Computed values

Formula; Symmetry; System; Method; Remark; Result; observed
h-BN-type MgO; -; -; DFT (PBE); -; "arithmetic mean of the Voigt and Reuss shear moduli 62.78 GPa; VRH Young's modulus 161.6 GPa; energy difference ΔE vs. the rock salt (B1) structure 37.00 meV atom⁻¹"; "MgO (periclase, Fm-3m): shear modulus 130 GPa (298 K); MgO (rock-salt, Fm-3m): Young's modulus 300 GPa"
In8AgAu; #21; -; WC; doubtful: the k-mesh, or the interpolation on it, may be too coarse; electronic DOS in a window of about ±0.2 eV centered on the Fermi energy 0.403 states/eV per atom; -
MnGeO4; Cmmm; -; PET-OMat-S (machine-learned potential); -; "arithmetic mean of the Voigt and Reuss shear moduli 65.36 GPa; VRH Young's modulus 176.9 GPa"; -
AlLiZr4C2; #187; -; DFT (PBE); -; atomic volume 18 Å³/atom; -
Cs2LiInCl6; R-3m; -; SevenNet-l3i5 (machine-learned potential); -; formation energy per atom -1.7 eV/atom; -
HgCdBr2I2; #115; -; PBE+D3(BJ); without LO-TO splitting; top zone-centre optical mode 169 cm^-1; -
NiRu3Si8; #65; -; revPBE; doubtful: it relaxed to a cell whose proportions differ from the given one's by over 8%; electronic DOS in a window of about ±0.4 eV centered on the Fermi energy 0.433 states/eV per atom; -
GeSi2O6; #5; -; DFT (PBE); -; "a 8.803 Å; cell length b 5.000 Å; cell parameter along the c axis 5.586 Å; density 3.037 g/cc; average nearest-neighbour interatomic distance 1.656 Å; angle between the a and c axes of the conventional cell 90.66 deg"; -
NiAs-type AlP; #194; biaxially strained by +1% in the (0001) plane, cell otherwise fixed; DFT (PBEsol); -; "average nearest-neighbour interatomic distance 2.531 Å; shortest bond length from P to its first coordination sphere 2.531 Å; longest P–X distance (X = first-shell neighbor) 2.531 Å"; -
Ga3AsP2O12; #5; (001)-plane biaxial strain: +1.6%; CHGNet 0.3.0 (machine-learned potential); -; "energy relative to the unstrained structure 0.646 meV atom⁻¹; average in-plane stress (σxx + σyy)/2 (tensile > 0) 0.418 GPa"; -
ordered Zr0.5Ti0.5C; #123; -; r2SCAN meta-GGA; -; "single-crystal elastic constant C33 494.9 GPa; single-crystal elastic constant C44 171.8 GPa; Poisson's ratio (Voigt–Reuss–Hill average) 0.203; longitudinal wave speed cL in a polycrystal 9.045 km/s; speed of sound (shear waves, polycrystal) 5.521 km/s; Debye temperature (elastic) 799.0 K"; -
ordered CdS0.5Se0.5; #156; -; DFT (PBE); doubtful; static k value 11; -
In6PAs2Sb3; P3m1; -; r2SCAN meta-GGA; without LO-TO splitting; top zone-centre optical mode 302 cm^-1; -
PbZrBa2O6; #225; at p = 5 GPa; DFT (PBE); without LO-TO splitting; top zone-centre optical mode 758 cm^-1; -
MnTe; #194; (0001)-plane biaxial strain: +3.6%; DFT (PBE); doubtful; electronic DOS in a window of about ±0.2 eV centered on the Fermi energy 0.368 states/eV per atom; -
BaSrTiSnO6; Pmmm; -1.2% biaxial strain in the (100) plane; DFT-LDA; -; "hole effective mass (harmonic mean over directions) 1.028 m_e; energy relative to the unstrained structure 4.778 meV atom⁻¹; average in-plane stress (σxx + σyy)/2 (tensile > 0) -4.866 GPa"; -
Ga2RuSc; #225; -; SevenNet-0 (machine-learned potential); -; atomic volume 16 Å³/atom; -
Nb2KRbO6; #123; ε_[001] = +1.6%, uniaxial; DFT-LDA; -; calculated minimum vertical band gap 1.370 eV; -
Cs6OCl4; #167; ε_[0001] = +1%, uniaxial; DFT (PBEsol); -; "energy relative to the unstrained structure 0.262 meV atom⁻¹; tension-positive uniaxial stress 0.227 GPa"; -
RbBiRu2O6; P4/mmm; -; MACE-MPA-0 (machine-learned potential); -; atomic volume 13 Å³/atom; -
Ru2LaP2; #139; biaxially strained by +2.4% in the (110) plane, cell otherwise fixed; CHGNet 0.3.0 (machine-learned potential); -; "energy relative to the unstrained structure 14.02 meV atom⁻¹; average in-plane stress (σxx + σyy)/2 (tensile > 0) 4.743 GPa"; -
AlBN2; #156; (0001)-plane biaxial strain: -2.4%; SevenNet-l3i5 (machine-learned potential); -; "energy relative to the unstrained structure 16.58 meV atom⁻¹; average in-plane stress (σxx + σyy)/2 (tensile > 0) -13.94 GPa"; -
In6P5As; Pm; +2% biaxial strain in the (001) plane; PET-OMAD-S (machine-learned potential); -; atomic volume 27 Å³/atom; -
NbSF2; #123; (001)-plane biaxial strain: -4.5%; PW91; -; "electronic DOS in a window of about ±0.2 eV centered on the Fermi energy 0.383 states/eV per atom; Fermi velocity averaged over the Fermi surface 5.756 10⁵ m/s"; -